Calculated properties

Calculations on a scandium substitutional on ruthenium in Ru2B3 (P63/mmc) (1 out of 16) with r2SCAN yield a lattice parameter a of 2.909 Å, a unit-cell edge length c of 12.97 Å, an average of the 7 shortest interatomic distances from the doping site of 2.309 Å and a relative change in volume per atom of 1.395 %.